Calculated properties

1. TcPaFeO6 [P-31c]: r²SCAN+U shifted to the HSE06 gap refractive index for 589 nm light polarised normal to the c axis 2.88, nc(589 nm) 2.68